## amorphous Al2O3 surface with an OH density of 7.2 nm⁻², reaction O-H* + SiMe2Cl2 → O-SiMe2Cl* + HCl (SiMe2Cl2 = dichlorodimethylsilane), cell footprint 1.11 nm², gas pressure set to 10 Pa
transition-state theory on optB88-vdW//r2SCAN+rVV10 results
remark: r2SCAN+rVV10 missed its lab check on sticking probabilities; one patch of a glass that a learned potential made; the slab has a lower form
Arrhenius activation energy of the surface reaction starting from the adsorbed state at 250 °C: 0.01 eV
lg(k/s⁻¹) for the reaction starting from the adsorbed state, 250 °C: 12.8
log10 of the fraction of impinging molecules that react at 250 °C: 0.0

## monoclinic TaTe2 (C2/m), relaxed using the r2SCAN functional, b the shortest axis and a the longest
HSE06 + Boltzmann transport with a constant mean free path results
remark: not checked against measurements; without dispersion, so weakly bound layers or chains may lie too far apart
transverse orbital magnetoresistance ratio averaged over three axes for field times mean free path of 100 T nm: 3.2 %
transverse orbital magnetoresistance ratio averaged over three axes for field times mean free path of 1000 T nm: 71 %
orbital magnetoresistance with field parallel to current (average of three axes, B times mean free path = 100 T nm): 2.1 %
orbital magnetoresistance with field parallel to current (average of three axes, B times mean free path = 1000 T nm): 36 %

## gas-phase dissociative electron attachment e⁻ + TiCl(OMe) → Ti(OMe) + Cl⁻
B2GP-PLYP-D3(BJ)//ωB97X-D3(BJ) results
remark: not checked against measurements; a ground state's spin is unsure
thermochemical onset at 0 K: 1.87 eV

## decomposition SiHF3* → SiF3* + H* over Si-terminated IrSi(011), indexed with b < a < c
RPBE//rev-vdW-DF2 results
ETS relative to the gas-phase reactant: 0.39 eV

## gas-phase reaction Ni(CO)3(SMe2) → Ni(CO)3 + Me2S
ωB97M-V//PBE0-D3(BJ) results
remark: this method missed its lab check
bond dissociation enthalpy, ΔH_298: 71.2 kJ/mol
reaction Gibbs energy, ΔrG, at T = 298 K and p = 1 bar: 25 kJ/mol
reaction Gibbs energy, ΔrG, at T = 500 K and p = 1 bar: -9 kJ/mol
reaction Gibbs energy, ΔrG, at T = 700 K and p = 1 bar: -42 kJ/mol

## InGaZnO4 (amorphous, low density, 5.24 g/cm³), Zn atom (bonded to 4 O; 3.60 Å from the defect) at an O vacancy holding two H (charge 0; as two H on metals; the missing O was bonded to 1 In, 1 Ga and 1 Zn; nearest metals Ga at 1.7 Å, Zn at 1.8 Å, In at 2.7 Å, Zn at 2.8 Å and In at 3.5 Å)
DFT-r2SCAN results
remark: such values missed their lab check; a learned potential made the glass
⁶⁷Zn quadrupole coupling constant (C_Q): 40.2 MHz
asymmetry parameter η of the electric field gradient tensor: 0.56

## non-crystalline In-Ga oxide of metal composition In:Ga = 3:1, In atom (bonded to 6 O at 2.10 to 2.30 Å), defect-free quenched configuration #2
DFT-r2SCAN results
remark: such values missed their lab check, which had only other elements; a learned potential made the glass
C_Q(¹¹⁵In): -168 MHz
asymmetry parameter η of the electric field gradient tensor: 0.85

## monoclinic (P21/c) Hf0.5Zr0.5O2 with La on 12.5% of the cation sites and Ta on 12.5% of the cation sites, stress-free, one quasi-random Hf12Zr12La4Ta4O64 cell
r2SCAN+rVV10 results
remark: not checked against measurements
one third of the trace of the optical dielectric tensor: 4.86

## (2×2)-O/Ru(0001) (0.25 ML, hcp hollow), Mo atom (bonded to 2 O and 2 Cl, and to O of the surface) of intact adsorbed MoO2Cl2, surface coverage 0.99 nm⁻²
r2SCAN+rVV10 results
remark: at best metastable, as a reacted form is lower
distance from Mo to its nearest bonded O neighbour: 1.67 Å
longest Mo–O bond: 1.91 Å
bonded Mo–Cl distance: 2.48 Å
adsorbate–surface Mo–O bond length: 2.01 Å
vertical offset Δz from the highest non-H atom of the pre-adsorption surface: 1.4 Å

## P substituting for Si at the (113) twin boundary in C54 TiSi2, 2.79 solute atoms per square nanometre, a-axis shortest, c-axis longest
LAK + Landauer transport results
remark: the same calculation in r2SCAN missed its lab check on pure metals' clean boundaries; may not be converged
increase in resistance-area product over the clean boundary: 0.28 fΩ m²
areal resistance: 1.94 fΩ m²
average probability of electron reflection: 53.9 %
Landauer conductance per unit area: 0.2783 ×10¹⁵ S/m²

## hexagonal Al3Zr4 (P6/mmm), migration of a lattice Zr atom into a neighboring V_Zr site, migration path within the Zr 2e sublattice, length 2.8 Å, fractional vector [0, 0, -0.52]
r2SCAN + a wind-force scattering model results
remark: this method missed its lab check; the scattering model may not suit this case; not relaxed in its magnetic state; its sign is often wrong in transition metals
wind effective valence times resistivity, K, with the current parallel to the atomic jump (negative sign for a wind force along the electron flow): -65 μΩ·cm

## gas-phase electron-impact ion-pair formation e⁻ + (CuI)2 → CuI⁺ + CuI⁻ + e⁻
B2GP-PLYP-D3(BJ)//ωB97X-D3(BJ) results
remark: not checked against measurements
thermochemical onset at 0 K: 9.93 eV